First-principles data

hexagonal Mg₂TiZn₆ (P6/mmm) by DFT-r2SCAN → ΔHf -0.1 eV/atom
hexagonal MgZnSi (P6̄2m) by DFT-HSE06 → ΔHf 0.1 eV/atom
orthorhombic Sc₂S₂Te (Immm), +4.5% biaxial strain in the (100) plane by M11-L → calculated band gap 1.1 eV
monoclinic Sr₄Br₃Cl₅ (Pm) by WC (remark: doubtful: it includes the strain energy of another functional's geometry) → ΔE_mix vs. Pnma SrBr₂ and Pnma SrCl₂ 8.007 meV per atom